O vacancy near the SiO2/polar-Al0.25Ga0.75N interfaces, 5.9 Å into the amorphous SiO2 from interface 1, the metal face, (0001), of Al0.25Ga0.75N against SiO2, total charge 0, reaction: among the atoms of Si-Si + a free H atom, a step that forms Si-H by r2SCAN+rVV10 (remark: one path at one site in one model; not checked against measurements) => ΔEFS vs. the neutral site and an isolated H atom -3.19 eV